First-principles data

Substitutional chromium (Cr_Ge) in diamond-cubic germanium (at the measured lattice, charge -1, spin 3/2, about C3v symmetry, nucleus: Ge with 3 Ge at 2.42 to 2.46 Å and 1 Cr at 2.46 Å, 2.46 Å from the atom with the most spin, mean of 3 alike) was studied in DFT-HSE06 (remark: may be spin-contaminated; sensitive to the k-mesh; the isotropic part lacks core polarization), where its ⁷³Ge hyperfine principal value A_1 (ordered by increasing magnitude) equals 29.3 MHz, its principal HFCC A(⁷³Ge), intermediate in magnitude equals 29.4 MHz and its ⁷³Ge principal hyperfine coupling constant (largest in magnitude) equals 36.8 MHz.